First-principles data

petedunnite (CaZnSi2O6) [C2/c], Fe substituting for Si, 1 in 8 by r2SCAN meta-GGA → net μ_spin per cell 4 μ_B, highest spin moment of any atom 2.994 μ_B
Al4CuInO8 [F-43m], neutral F in an interstitial position, cell size N_atoms = 28 by SOGGA11-X → net μ_spin per cell 1 μ_B, highest spin moment of any atom 0.811 μ_B
cubic perovskite Cl3MnTl [Pm-3m], neutral Li in an interstitial position, cell size N_atoms = 30 by r2SCAN meta-GGA → net μ_spin per cell 1 μ_B, highest spin moment of any atom 4.487 μ_B
AlFeRuTa [F-43m], neutral Fe-on-Ta antisite, cell size N_atoms = 32 by r2SCAN meta-GGA (remark: doubtful: the moment doesn't fit the electron count, so bands are partly filled on this k-mesh) → net μ_spin per cell 3.222 μ_B, highest spin moment of any atom 3.026 μ_B
cubic CaF2, Nb atom occupying a Ca lattice site, on 1 of 8 sublattice sites by GAM → net μ_spin per cell 1 μ_B, highest spin moment of any atom 0.781 μ_B
double perovskite GeLa2MgO6, Ir atom occupying a Mg lattice site, on 1 of 4 sublattice sites by r2SCAN+D3(BJ)-ATM → net μ_spin per cell 1 μ_B, highest spin moment of any atom 0.633 μ_B
CdHgMg2Te4 [Amm2], Bi atom occupying a Te lattice site (next to 1 Cd, 1 Hg and 2 Mg), on 1 of 16 sublattice sites by HLE16 (remark: doubtful) → net μ_spin per cell 0.998 μ_B
Ir2CoNi [I4/mmm], Zn substituting for Ni, 1 in 8 by HSE06 hybrid DFT (remark: doubtful) → net μ_spin per cell 42.53 μ_B
N3NbSr2 [C2/c], Hf atom occupying a Nb lattice site, on 1 of 4 sublattice sites by r2SCAN meta-GGA → net μ_spin per cell 1 μ_B, highest spin moment of any atom 0.509 μ_B
Br6KNaSr2 [R3], neutral Br vacancy defect (site 1 of 2), cell size N_atoms = 30 by r2SCAN+rVV10 → net μ_spin per cell 1 μ_B, highest spin moment of any atom 0.057 μ_B
thortveitite-type As2Ca2O7, H atom occupying an O lattice site (site 1 of 3), on 1 of 21 sublattice sites by r2SCANh → net μ_spin per cell 1 μ_B, highest spin moment of any atom 0.166 μ_B
Cs3ReO4 [Imm2], Ru substituting for Re, 1 in 4 by DFT (PBEsol) → net μ_spin per cell 1 μ_B, highest spin moment of any atom 0.488 μ_B